* lithium palladium oxide Li2PdO2 (space group Immm): PBEsol longest distance from O to its first shell of neighbours 2.039 Å
* N2OSi2 (space group Cmc21), at 8 GPa: PBEsol longest distance from O to its first shell of neighbours 1.626 Å, change in volume -7.226 %
* cristobalite-type BO4P (space group I-4), +1.5% biaxial strain in the (001) plane: r2SCAN (remark: doubtful) longest distance from O to its first shell of neighbours 1.528 Å